[HSE06] gittinsite (CaZrSi2O7): calculated Eg = 6.6 eV
[GW (G0W0@HSE06)] BaTe4O9 (C2/c): calculated Eg = 5.3 eV
[HSE06] Ba2SnS4 (P2_1/c): calculated Eg = 3.1 eV
[r2SCAN] Hf2Co17 (R-3m): calculated Eg = 0.0 eV
[HSE06] Ba6N3H2Br (C2/m): calculated Eg = 2.1 eV
[HSE06] Li7TaO6 (P1): calculated Eg = 6.2 eV
[r2SCAN] LiTa3O8 (C2/c): calculated Eg = 3.9 eV
[HSE06] ScSbTe3 (R3m): calculated Eg = 1.1 eV
[HSE06] AgNiCo3O8 (R-3m): calculated Eg = 1.6 eV
[r²SCAN+rVV10] Hg3Bi4Sb2 (P-1): calculated Eg = 0.0 eV
[HSE06] LiMnO4·3H2O (P6_3mc): calculated Eg = 3.5 eV
[HSE06] Cu2BeGeS4 (I-42m): calculated Eg = 1.5 eV
[r2SCAN] manganese (Mn) (I-43m): calculated Eg = 0.0 eV [expt.: band gap = 0 eV (α, a metal, no gap)]
[r2SCAN] SrCaSn (Pnma): calculated Eg = 0.6 eV
[HSE06] Li2BaTe2 (I4/mmm): calculated Eg = 2.1 eV
[r2SCAN] HfZrCo4B4 (P4/mmm): calculated Eg = 0.0 eV